Calculated properties

We ran r2SCAN on crystalline ZrC on amorphous ZrO2 with 7 O/nm² between them (remark: a learned potential made the glass; this method failed its lab check) and found that its gate electrode EWF is 3.837 eV.

We ran r2SCAN+rVV10 on RuAl$_{2}$(101) (Fddd) on GeF$_{2}$(100) (P2$_{1}$2$_{1}$2$_{1}$) and found that its work of separation is 1.55 J/m², its shortest nearest-neighbour distance across the interface is 1.80 Å and its potential step due to the interface dipole is 0.94 eV.

When Al$_{2}$O$_{3}$ with a crystalline AgTi metal gate, with 4.5 interfacial O atoms per nm² is calculated with r2SCAN (remark: a learned potential made the glass), the work function of the separated electrode is 4.333 eV and the unrelaxed work of adhesion is 3.265 J/m².

When a TaTe$_{2}$ contact to SiGe(110) is calculated with r2SCAN with HSE06 band edges (remark: this method failed its lab check), the Schottky barrier to the conduction band is 0.53 eV and the Schottky barrier to the valence band is 0.50 eV.

We ran r2SCAN+rVV10 with HSE06 band edges on Fm-3m PbSe(110) on Cmcm Ta3N5(001) and found that its valence band offset ΔE$_{v}$ (positive if lower in Ta$_{3}$N$_{5}$) is 0.85 eV.

When an YAs contact to 6H-SiC(000-1) is calculated with r2SCAN with HSE06 band edges (remark: this method failed its lab check), the Schottky barrier to the conduction band is 2.72 eV and the Schottky barrier to the valence band is 0.19 eV.

We ran HSE06 + SOC on the ZnCdSe (6.25% Zn)/AlSb heterojunction, coherently strained to (110)-oriented GaSb (remark: this method failed a lab check: barrier for electrons) and found that its conduction band offset ΔE$_{c}$ (positive if lower in Zn$_{0.0625}$Cd$_{0.9375}$Se) is 1.278 eV.

When HfO$_{2}$ with a largely disordered Ba$_{3}$Ru metal gate is calculated with r2SCAN (remark: a learned potential made the glass), the work function of the separated electrode is 2.400 eV and the unrelaxed work of adhesion is 2.803 J/m².

We ran r2SCAN+rVV10 with HSE06 band edges on a PdCu$_{3}$(110) (Pm-3m) contact to GdAlO$_{3}$(100) (Pnma) (remark: this method failed a lab check: a barrier's change between two metals on one substrate; 4f levels left out) and found that its Schottky barrier to the conduction band is 3.44 eV and its Schottky barrier to the valence band is 3.40 eV.

We ran r2SCAN+rVV10 on P6/mmm ThNi2(10-10) on I-42m Cu2CdSnTe4(001) and found that its shortest nearest-neighbour distance across the interface is 2.42 Å and its potential step due to the interface dipole is -0.01 eV.

When R-3m Bi(01-12) on P6222 NbGe2(10-10) is calculated with r2SCAN+rVV10, the work of separation is 1.33 J/m², the shortest nearest-neighbour distance across the interface is 2.78 Å and the ΔΦ (Bi relative to NbGe$_{2}$) is 0.20 eV.

When Al(001) on ZrO2(001) (baddeleyite structure) is calculated with r2SCAN+rVV10 with HSE06 band edges, the Schottky barrier to the conduction band is 0.83 eV. Experimentally, Al on ZrO2 has a Schottky barrier for electrons of 1.6 eV (film, internal photoemission).

When an Al contact to Cd$_{2}$SeTe(110) is calculated with r2SCAN, the interface energy per unit area is 0.66 J/m².

We ran r2SCAN with HSE06 band edges on Cr3Si on diamond(001) (remark: this method failed its lab check) and found that its Schottky barrier to the conduction band is 3.47 eV and its Schottky barrier to the valence band is 1.82 eV.

We ran r2SCAN+rVV10 on In(001) (I4/mmm) on 4H SiC(11-20) and found that its shortest nearest-neighbour distance across the interface is 2.24 Å and its potential step due to the interface dipole is -0.91 eV.

When RbSmSe$_{2}$(10-14) (R-3m) on a RbTmS$_{2}$(10-11) (R-3m) substrate is calculated with r2SCAN+rVV10 with HSE06 band edges (remark: 4f levels left out), the valence band offset ΔE$_{v}$ (positive if lower in RbTmS$_{2}$) is 0.52 eV and the conduction band offset ΔE$_{c}$ (positive if lower in RbTmS$_{2}$) is -0.15 eV.

We ran r2SCAN+rVV10 with HSE06 band edges on MgBe$_{2}$N$_{2}$(0001) (P-3m1) on a WS$_{2}$(0001) (P6$_{3}$/mmc) substrate and found that its valence band offset ΔE$_{v}$ (positive if lower in WS$_{2}$) is 0.55 eV and its conduction band offset ΔE$_{c}$ (positive if lower in WS$_{2}$) is 4.47 eV.

We ran r2SCAN with HSE06 band edges on HfO$_{2}$ with a largely disordered Lu$_{3}$Nb metal gate, with 7 interfacial O atoms per nm² (remark: a learned potential made the glass; doubtful) and found that its Schottky barrier to the valence band is 4.737 eV.

When Al$_{0.5}$Y$_{0.5}$O$_{0.91}$N$_{0.39}$/GaN is calculated with r2SCAN with hybrid band edges (remark: a learned potential made the glass; this method failed a lab check: barrier for electrons), the conduction band offset (CBO, Al$_{0.5}$Y$_{0.5}$O$_{0.91}$N$_{0.39}$ relative to GaN) is 1.515 eV.

When W(110) on MoSi2(101) (molybdenum disilicide structure) is calculated with r2SCAN+rVV10, the work of separation is 4.60 J/m², the W$_{ad}$ (capped at 2γ_metal) is 4.60 J/m², the contact angle is 80 deg and the interface spacing is 1.88 Å.

We ran r2SCAN on a TiAl contact to InAlP$_{2}$(110) and found that its interface energy per unit area is -0.54 J/m².

We ran r2SCAN+rVV10 on TmTl(110) (Pm-3m) on Tb(10-11) (P6$_{3}$/mmc) and found that its work of separation is 2.04 J/m², its shortest nearest-neighbour distance across the interface is 3.00 Å and its ΔΦ (TmTl relative to Tb) is 0.62 eV.

We ran r2SCAN with hybrid band edges on Y$_{0.6}$La$_{0.4}$O$_{1.5}$/InAs (remark: a learned potential made the glass; this method failed its lab check) and found that its conduction band offset (CBO, Y$_{0.6}$La$_{0.4}$O$_{1.5}$ relative to InAs) is 3.129 eV and its valence band offset (VBO, barrier for holes) is 1.969 eV.

We ran r2SCAN+rVV10 on YB$_{12}$(110) (Fm-3m) on ZnSiN$_{2}$(010) (Pna2$_{1}$) (remark: this method failed a lab check: work of separation) and found that its work of separation is 3.09 J/m².

When NdSe$_{2}$(100) (P2$_{1}$/c) on BeTe(110) (F-43m) is calculated with r2SCAN+rVV10, the work of separation is 0.55 J/m², the shortest nearest-neighbour distance across the interface is 2.30 Å and the potential step due to the interface dipole is -0.32 eV.

When a La$_{2}$Sb contact to Si(001) is calculated with r2SCAN, the interface energy per unit area is -0.06 J/m².

When Ta(100) (Im-3m) on WC(10-10) (P-6m2) is calculated with r2SCAN+rVV10, the work of separation is 5.44 J/m², the shortest nearest-neighbour distance across the interface is 2.07 Å and the ΔΦ (Ta relative to WC) is -1.28 eV.

When a Mo(110) coating on TiC(110) is calculated with r2SCAN+rVV10, the interface spacing is 1.49 Å.

We ran r2SCAN+rVV10 on Os(0001) (P6$_{3}$/mmc) on SiO$_{2}$(01-11) (P3$_{2}$21) (remark: this method failed a lab check: work of separation) and found that its work of separation is 1.60 J/m².

We ran HSE06 + SOC on the ZnSeTe (68.75% Te)/InAlAs (75% In) heterojunction, coherently strained to (110)-oriented ZnSe$_{0.3125}$Te$_{0.6875}$ and found that its valence band offset ΔE$_{v}$ (positive if lower in In$_{0.75}$Al$_{0.25}$As) is -0.165 eV, its theoretical band gap of ZnSe$_{0.3125}$Te$_{0.6875}$ is 1.864 eV and its theoretical band gap of In$_{0.75}$Al$_{0.25}$As is 0.870 eV.

We ran a dielectric-dependent hybrid + SOC on the SrZr$_{0.75}$Ti$_{0.25}$O$_{3}$/PbZrO$_{3}$ heterojunction, coherently strained to (001)-oriented PbZrO$_{3}$ (remark: this method failed a lab check: barrier for electrons) and found that its conduction band offset ΔE$_{c}$ (positive if lower in SrZr$_{0.75}$Ti$_{0.25}$O$_{3}$) is -0.145 eV.

When a PdCoO$_{2}$ contact to Cd$_{2}$SeTe(001) is calculated with r2SCAN with HSE06 band edges (remark: this method failed a lab check: a barrier's change between two contacts on one III–V crystal; this method failed a lab check: a barrier's change between two nitrides or other such compounds on Si or Ge), the Schottky barrier to the conduction band is 0.31 eV and the Schottky barrier to the valence band is 0.79 eV.